Calculated properties

At the DFT (r2SCAN) level, the molybdenum silver silicide Mo₃Ag₂Si₅ [#129] shows a formation energy from the elements of -0.32 eV per atom. According to r²SCAN+U, BaFe₆As₄O₂₀ [#6] (remark: the magnetic order is undecided) has a maximum local magnetic moment of 3.88 μ_B, a μ_0M_s of 0.24 T and a magnetic energy difference ΔE = E_other − E_FM (lowest-energy other order) of -171 meV per magnetic atom.